First-principles data

L21 TiMn₂Ge(110) surface (t_film = 8.2 Å) was studied in BEEF-vdW (remark: doubtful), where its theoretical bandgap energy equals 0.0 eV.